## a-InGaZnO4 model prepared by cooling at 3 K/ps, In atom (bonded to 6 O; to 5 O without the defect; 2.55 Å from the defect) at interstitial H (charge -1; as a hydroxyl; nearest metals Zn at 2.3 Å, Zn at 2.5 Å, In at 2.6 Å, In at 2.6 Å and Ga at 3.0 Å)
HSE06 on r2SCAN geometries results
remark: such values missed their lab check, which had only other elements; a learned potential made the glass; it may ionize in a larger cell; metals trap two of the electrons, and in HSE06 such forms are almost never as stable as charge +1
indium-115 quadrupolar coupling C_Q: -188 MHz